DFT results

germanium vacancy near the interface of SiO2 with the (001) surface of relaxed Si0.25Ge0.75, 3.3 Å into the Si0.25Ge0.75 from interface 2, at a site bonded to 3 Ge + 1 Si by HISS (remark: one site in one model; the defect moves or rebonds away from this site; a nearby site is lower; a lower state of another sort isn't counted; its rebonding leaves an atom further out short of a bond; not converged with the cell's size; the same calculation in HSE06 missed its lab check) => thermodynamic charge-state transition energy (-2/-4) from the valence band top of Si0.25Ge0.75 1.11 eV